{"compound": "Mn5VNb4(110) surface", "space_group": "P4/mmm", "system": "6.3 Å film", "method": "PBEsol", "remark": "doubtful", "near-Fermi-level density of states (DOS, window half-width ≈ 0.2 eV) [states/eV per atom]": 1.015, "spin polarization P close to the Fermi level [%]": -38.81, "largest local spin magnetic moment μ_spin [μB]": 1.692}
{"compound": "HfMoZr2Se8", "space_group": "C2/m", "method": "r2SCAN+rVV10", "near-Fermi-level density of states (DOS, window half-width ≈ 0.4 eV) [states/eV per atom]": 0.462}